Co2FeO6Sb (space group R3) by r2SCAN+U => maximum magnetic moment on an individual atom 3.93 Bohr magnetons, magnetisation μ_0M 0.11 T, energy of the lowest non-ferromagnetic order relative to the ferromagnetic state -54 meV per magnetic atom
Cu2Ge3O8 (space group C2/m) by r2SCAN+U => D_calc 5.87 g cm⁻³, decomposition energy (negative if stable) 61 meV/atom